Calculated properties

At the r²SCAN on r²SCAN+rVV10 geometries level, a free-standing (-111) film of 6 cation layers cut from monoclinic (P21/c) Hf0.5Zr0.5O2 (Hf and Zr in alternate planes, with 2 H2O taken up on each face, doped with 1 Ti for Hf per 44 Å² cell, dopants in the second cation layer at the face with the higher vacuum level before doping) (remark: not checked against measurements) shows a solution energy relative to rutile TiO2 and monoclinic HfO2 of 0.347 eV per Ti.